DFT results

## one He atom on free-standing monolayer 1H-MoS2 with a hole of one ring (three Mo and three S columns), at the penetration transition state
r2SCAN+rVV10 results
harmonic wavenumber of the guest with the sheet held still (highest mode): 166 cm-1
harmonic wavenumber of the guest with the sheet held still (2nd highest mode): 130 cm-1
real wavenumber along the path with the sheet held still: 115 cm-1

## single P atom on free-standing 1H-WSe2 (monolayer), two Se vacancies, one per face, at the shortest possible distance, at the penetration transition state
r2SCAN+rVV10 results
remark: bonds of the sheet break open
harmonic wavenumber of the guest with the sheet held still (highest mode): 488 cm-1
harmonic wavenumber of the guest with the sheet held still (2nd highest mode): 451 cm-1
harmonic wavenumber of the guest with the sheet held still (3rd highest mode, negative if imaginary): -228 cm-1